Computed values

gaseous GeH2Me, name: dihydrido(methyl)germanium | ωB97M-V//ωB97X-D3(BJ) | Ge 4p character of the added electron's orbital in the geometry-optimised anion 66 % | Ge 4s character of the added electron's orbital in the geometry-optimised anion 18 % | H 1s character of the added electron's orbital in the geometry-optimised anion 10 % | C 2p character of the added electron's orbital in the geometry-optimised anion 5 % | excess-electron orbital RMS radius (optimised anion) 1.8 Å
gaseous GeMe2(tBu), name: (tert-butyl)dimethylgermanium | ωB97M-V//ωB97X-D3(BJ) | Ge 4p character of the added electron's orbital in the geometry-optimised anion 58 % | Ge 4s character of the added electron's orbital in the geometry-optimised anion 18 % | C 2p character of the added electron's orbital in the geometry-optimised anion 13 % | H 1s character of the added electron's orbital in the geometry-optimised anion 7 % | excess-electron orbital RMS radius (optimised anion) 2.0 Å